Computed values

Compound & Symmetry & Functional & Remark & Energy of formation [eV/atom] \\
\hline
Ag1 F1 Ra1 S1 & P4/nmm, no. 129 & MS-PBEl & - & -1.92 \\
Ag3 Al1 B8 & P6/mmm, no. 191 & DFT (r2SCAN) & - & 0.34 \\
F1 Te1 Y1 & R-3m, no. 166 & AM05 & doubtful: it includes the strain energy of another functional's geometry & -2.50 \\
Ge1 Ir1 Ti1 & P-6m2, no. 187 & PET-OMat-S (machine-learned potential) & - & -0.71 \\
Ir1 Na1 S2 & R-3m, no. 166 & DFT (PBEsol) & - & -0.53 \\
ordered HgS₀.₅Te₀.₅ & I-42d, no. 122 & PET-MAD-S 1.6 (machine-learned potential) & - & -0.20 \\
ordered In₀.₅Ga₀.₅Te & R-3m, no. 166 & MS1 & - & -0.23 \\
Ag2 Sr1 Y1 & P4/mmm, no. 123 & hybrid DFT (HSE06) & doubtful: it includes the strain energy of another functional's geometry & -0.27 \\
In1 K1 O2 & P6₃/mmc, no. 194 & hybrid DFT (HSE06) & - & -1.59 \\
Sr1 Zn5 & P6/mmm, no. 191 & PET-OMat-S (machine-learned potential) & - & -0.21 \\
Al5 Cu1 Rh4 & P-6m2, no. 187 & r2SCAN+SOC & - & -0.68 \\
Cs1 Sb1 Se2 & R3m, no. 160 & hybrid DFT (HSE06) & - & -0.68 \\
Hf1 Pd1 Zn2 & F-43m, no. 216 & TM & - & -0.41 \\
Br2 S2 Ti1 & C2/m, no. 12 & rVV10 & - & -1.19 \\
In3 Ti1 & I4/mmm, no. 139 & DFT (PBEsol) & - & -0.11 \\
Al1 Au6 Zr1 & P4/mmm, no. 123 & hybrid DFT (HSE06) & doubtful: it includes the strain energy of another functional's geometry & -0.23 \\
Ta1 Ti1 W4 & Cmm2, no. 35 & SCAN & doubtful: it includes the strain energy of another functional's geometry & 0.02 \\
Al4 In1 La2 Zn3 & Amm2, no. 38 & MACE-MPA-0 (machine-learned potential) & - & -0.43 \\
PtPbF6 & R-3 & PET-MAD-S 1.6 (machine-learned potential) & - & -1.98 \\
Au3 In3 Pd2 & P-62m, no. 189 & SCAN & doubtful: it includes the strain energy of another functional's geometry & -0.38 \\
F6 Hf1 Hg1 & R-3, no. 148 & SCAN+rVV10 & doubtful: it relaxed to a cell whose proportions differ from the given one's by over 8% & -3.12 \\
ordered Mg₀.₅Cd₀.₅AgScTe₃ & P1, no. 1 & MS0 & - & -0.71 \\
BeCu2GeTe4 & I-4 & OFR2 & - & -0.18 \\
TiPtAg & P4/nmm & AM05 & - & -0.53 \\
As1 Ga4 In2 N2 Sb3 & P1, no. 1 & vdW-DF3-opt2 & doubtful: it includes the strain energy of another functional's geometry & -0.08 \\
Hf4FeNi & P4/mmm & AM05 & - & -0.23 \\
RhCu4Al5 & P4/m & PET-OMAD-S (machine-learned potential) & doubtful: it relaxed to a cell whose proportions differ from the given one's by over 8% & -0.38 \\
In1 Lu1 O8 V2 & I-4, no. 82 & DFT (PBEsol) & - & -2.53 \\
As1 Ca3 Na3 Sb2 & P-62m, no. 189 & hybrid DFT (HSE06) & - & -0.91 \\
Cu1 Rh1 Zr4 & Cmmm, no. 65 & r2SCAN+rVV10 & - & -0.37 \\
Ag2HgSnS4 & I-42m & vdW-DF3-opt1 & - & -0.29 \\
Cu6 Mo1 Zn1 & P4/mmm, no. 123 & DFT-LDA & doubtful: it includes the strain energy of another functional's geometry & 0.20 \\